[HSE] TiZn2O4 (space group C2/m, no. 12): computed band gap = 3.98 eV [expt.: TiZn2O4 (cubic inverse spinel, Fd-3m): optical gap 3.44 eV (direct Tauc plot, phase assigned within multiphase powder, diffuse reflectance Tauc plot)]
[r²SCAN] Ga2Pt3S2 (space group R-3m, no. 166): heat of formation = -0.37 eV atom⁻¹
[r2SCAN+rVV10] Sn2HfF8 (space group C2/m, no. 12) (remark: elastically unstable): stiffness coefficient c11 = 40.8 GPa, stiffness coefficient c12 = -7.2 GPa, stiffness coefficient c13 = 14.0 GPa, stiffness coefficient c22 = 109 GPa, stiffness coefficient c23 = 13.4 GPa, stiffness coefficient c33 = 24.4 GPa
[r²SCAN] Sr3O2(AsO4) (space group Cmc21): heat of formation = -2.47 eV atom⁻¹
[r2SCAN+rVV10] C5H5O2N3 (space group P21/m, no. 11): heat of formation = -0.12 eV atom⁻¹
[r2SCAN+U+rVV10 shifted to the HSE06 gap] CrCl3·6H2O (space group C2/c, no. 15): RI at 589 nm (vibration direction 18° from a) = 1.60, n (E ∥ b, λ = 589 nm) = 1.62, refractive index at 589 nm at 23° to the c axis = 1.72
[r²SCAN] Sm2CeNa3S6 (space group C2/m, no. 12): heat of formation = -2.10 eV atom⁻¹
[r²SCAN] SnKCsO3 (space group C2/c, no. 15): average Bader charge of Cs = 0.84 e, average Bader charge of K = 0.84 e, average Bader charge of Sn = 2.37 e, average Bader charge of O = -1.35 e